Computed values

2H delafossite silver cobalt oxide, (11-20) facet, 4.3 Å thick layer; PBEsol; calculated band gap Eg: 0.0 eV
ZrTi2SnTe8 in No. 10, neutral Ti on the Te site (next to 2 Ti and 1 Zr), 24 atoms per supercell, pure elements as reference; PET-OMAD-S (machine-learned potential) (remark: doubtful: it includes the strain energy of another functional's geometry); formation energy E_f: 1.8 eV
Pt3Al in No. 140, (101) facet, 4.5 Å thick layer; PET-MAD-S 1.6 (machine-learned potential); specific surface energy: 1.7 J/m2
PbSnSSe in No. 160, (11-20) facet, 8.5 Å thick layer; LDA; IP: 4.7 eV